Computed values

La2CoFeO6 (space group P4/mmm) by optB88-vdW → density of states within about 0.2 eV of the Fermi level 0.566 states/eV per atom, spin polarisation near the Fermi level -68.60 %, largest spin moment on one atom 2.838 μB
hafnium titanium nickel silicide HfTi₂NiSi₄ (space group Pm, No. 6) by DFT-PBEsol → density of states within about 0.2 eV of the Fermi level 0.523 states/eV per atom
ordered GaSe₀.₆₂₅S₀.₃₇₅ (space group Pm, No. 6) by PBE+D3(BJ) → mean distance from the Ga site to its 4 nearest neighbours 2.430 Å
intermetallic Co₅Cu₃ (space group P6̄m2, No. 187) by PET-OMat-S (machine-learned potential) (remark: without LO-TO splitting) → top optical phonon 266 cm⁻¹
ReWS4 (space group Pm) by PBE+D3(BJ) → lattice constant a 5.454 Å, lattice constant b 3.129 Å, lattice constant c 6.296 Å, density 8.041 g/cm³, mean distance to the nearest neighbour 2.391 Å, β of the conventional cell 106.7 °
hafnium titanium silicide HfTi₂Si₂ (space group I4/mmm, No. 139) by r2SCAN+rVV10 → volume 16.3 Å³ per atom
Ba1 I1 P1 Zr1 (space group R3m, No. 160), -0.8% biaxial strain in the (10-10) plane by DFT-PBEsol → volume 28.0 Å³ per atom
potassium scandium zirconium oxide KScZr₂O₆ (space group Amm2, No. 38) by revTPSS → mean electron mass 1.52 electron masses
CuAu-ordered GaAs₀.₅Sb₀.₅ (space group P4̄m2, No. 115), +1.5% uniaxial strain along [001] by PBE+D3(BJ) → computed band gap 0.00 eV [expt.: unstrained GaAs0.5Sb0.5 (alloy, F-43m): band gap = 0.81 eV]
ordered Ge₀.₅Si₀.₅AsCl (space group C2, No. 5), +2.25% biaxial strain in the (001) plane by PBE+D3(BJ) → longest distance from Cl to its first shell of neighbours 2.093 Å, strain normal to the (001) plane -2.130 %
Cl1 P1 W1, 2D sheet, +1% biaxial strain in its plane by DFT-PBEsol → energy relative to the unstrained cell 2.135 meV/atom, mean in-plane stress, positive in tension 1.349 N/m
AgLiCl2 (space group R-3m), -1% uniaxial strain along [0001] by HSE06@PBE → computed smallest direct gap 4.593 eV
barium tin lead oxide Ba₂SnPbO₆ (space group P4/mmm, No. 123) by SevenNet-0 (machine-learned potential) (remark: without LO-TO splitting) → top optical phonon 593 cm⁻¹
rock salt tin monoarsenide (space group Fm3̄m, No. 225) by AM05 → bulk modulus 72 GPa
C6 Si5 Sn1 (space group P3m1, No. 156), -3% uniaxial strain along [1-100], other dimensions held by MACE-MPA-0 (machine-learned potential) → energy relative to the unstrained cell 12.92 meV/atom, uniaxial stress, positive in tension -12.21 GPa
intermetallic PdNi₃ (space group Cmmm, No. 65) by MACE-MPA-0 (machine-learned potential) → lowest optical phonon at the zone centre (negative if imaginary) 100.1 cm⁻¹
ordered SnS₀.₅Se₁.₅ (space group P3̄m1, No. 164), +0.5% biaxial strain in the (0001) plane by HSE06@PBE → computed smallest direct gap 1.634 eV
Pb2ZrTiO6 (space group P4mm) by DFT-PBE (remark: doubtful: it includes the strain energy of another functional's geometry) → energy of formation -2.39 eV per atom
Al1 As6 B5 (space group Amm2, No. 38) by r2SCAN+D3(BJ) (remark: doubtful: it includes the strain energy of another functional's geometry) → energy of formation 0.39 eV per atom
Cu2InAlO4 (space group P-3m1), -1.5% biaxial strain in the (10-10) plane by SevenNet-l3i5 (machine-learned potential) → energy relative to the unstrained cell 5.554 meV/atom, mean in-plane stress, positive in tension -4.931 GPa
cadmium lead tin sulfide Cd₂PbSnS₄ (space group Cmmm, No. 65) by r2SCAN+SOC → computed band gap 0.00 eV
ordered Hg₀.₅Zn₀.₅Se (space group P3m1, No. 156) by PBE+D3(BJ) → energy of formation -0.38 eV per atom
ordered TiS₁.₅Se₀.₅ (space group P3m1, No. 156), -2.4% biaxial strain in the (0001) plane by PBE+D3(BJ) → computed band gap 0.00 eV
GaBP2 (space group R3m) by PET-MAD-S 1.6 (machine-learned potential) → volume 15.7 Å³ per atom
ordered Zr₀.₂₅Ti₀.₇₅O₂ (space group Cmmm, No. 65) by DFT-PBEsol → computed smallest direct gap 2.045 eV
barium lanthanum chromium oxide Ba₃LaCr₂O₈ (space group Amm2, No. 38) by PBE+U → lattice constant a 5.640 Å, lattice constant b 5.658 Å, lattice constant c 13.02 Å
PdTe2, sheet by LDA+SOC (remark: doubtful) → mean electron mass 0.43 electron masses
scheelite-type calcium selenate, on the lattice of CaMoO4 by DFT-PBE (remark: without LO-TO splitting) → top optical phonon 788 cm⁻¹
ordered Sn₀.₅Ge₀.₅O₂ (space group P2₁/c, No. 14), +1% biaxial strain in the (001) plane by revPBE+D3 → hole mass (harmonic mean over directions) 1.657 m_e
delta-molybdenum mononitride (space group P6₃mc, No. 186) by PW91 → density of states within about 0.4 eV of the Fermi level 0.391 states/eV per atom
ordered Cd₀.₂₅Zn₀.₇₅Se₀.₂₅Te₀.₇₅ (space group P3m1, No. 156) by DFT (r2SCAN) → hole mass (harmonic mean over directions) 0.307 m_e, shear modulus (Hill average) 21.15 GPa, Young's modulus (Hill average) 55.42 GPa, elastic constant C11 76.50 GPa, elastic constant C12 35.91 GPa
Ge1 O6 Si2 (space group C2, No. 5), +1% biaxial strain in the (001) plane by DFT-PBEsol → mean electron mass 0.53 electron masses